Task: estimate the PBEsol result for Mg₅Ta₄O₁₅ in P1.
Answer: shear modulus 89 GPa and Young's modulus 227 GPa

Task: estimate the r2SCAN result for TlSc₈Se₃S₉ in Pm.
Answer: shear modulus 31 GPa and Young's modulus 78 GPa